CoZn (space group P6̄m2), +2.25% biaxial strain parallel to (0001), zero out-of-plane strain; WC; total magnetic moment per atom: 0.6 μB/atom
MnFeCo₆ (space group P4/mmm); DFT-PBEsol (remark: doubtful); total magnetic moment per atom: 1.2 μB/atom
Mn₂Co (space group Fmmm); LDA (VWN); total magnetic moment per atom: 1.0 μB/atom
CaFe₂PAs (space group P3m1), pressure: 4 GPa; DFT-PBE; total magnetic moment per atom: 0.0 μB/atom
NbVO4 (space group Cmmm), +2.25% uniaxial strain along [001]; DFT (r2SCAN); total magnetic moment per atom: 0.3 μB/atom
Mn₂Fe₂PdNi₃ (space group Pmmm), +1.5% uniaxial strain parallel to [010]; DFT-PBEsol; total magnetic moment per atom: 1.8 μB/atom
FeNbTe₃ (space group P2₁/m), (010)-layered antiferromagnetic order; DFT-PBE; total magnetic moment per atom: 0.0 μB/atom
Cr2CN (space group P4/mmm); DFT-PBE (remark: not the ground state); total magnetic moment per atom: 0.8 μB/atom
PtCoNi₆ (space group P4/mmm); DFT (LDA); total magnetic moment per atom: 0.7 μB/atom
FePtO₃ (space group Cmcm), pressure: 4 GPa; DFT-PBE; total magnetic moment per atom: 0.8 μB/atom
Co3Pd (space group Pmm2); DFT-PBE; total magnetic moment per atom: 1.3 μB/atom
NiPt (space group R3̄m); DFT (r2SCAN); total magnetic moment per atom: 0.6 μB/atom; vs observed: NiPt (disordered, Fm-3m): saturation moment per atom = 0.25 μB (disordered, vibrating sample magnetometer)
CoCuNi (space group P3m1), on the lattice of CoPdNi; optB88-vdW; total magnetic moment per atom: 0.7 μB/atom
Ru₃Co₃Ni (space group R3m), +1.5% uniaxial strain parallel to [0001]; DFT-PBEsol; total magnetic moment per atom: 0.7 μB/atom
MnFePt₄Al₂ (space group R3̄m); DFT-PBE; total magnetic moment per atom: 0.9 μB/atom
Ti3Ag5 (space group P4/mmm); DFT-PBEsol; total magnetic moment per atom: 0.2 μB/atom
Ta₃CoAl₂C (space group Fd3̄m); DFT-PBE; total magnetic moment per atom: 0.0 μB/atom
Mn₂HgS₃ (space group Imm2), (001)-layered antiferromagnetic order; DFT (LDA); total magnetic moment per atom: 0.0 μB/atom
L12 MnNi₃, (111)-plane biaxial strain: +1%; DFT-PBEsol; total magnetic moment per atom: 1.1 μB/atom; vs observed: unstrained MnNi3 (Cu3Au type (L1_2), Pm-3m): saturation moment per atom = 1.02 μB
Mo₄Fe₂B (space group Fd3̄m); DFT-PBE; total magnetic moment per atom: 0.5 μB/atom
MgFeF₄ (space group Cmmm), -0.75% uniaxial strain parallel to [001]; DFT-PBE; total magnetic moment per atom: 0.7 μB/atom
NaLuCo6O8 (space group R-3); PBE+U; total magnetic moment per atom: 0.0 μB/atom
MnLaYO₄ (space group I4mm); DFT (LDA); total magnetic moment per atom: 0.5 μB/atom
hexagonal Mn₂P, fixed Ru₂P cell; WC; total magnetic moment per atom: 1.6 μB/atom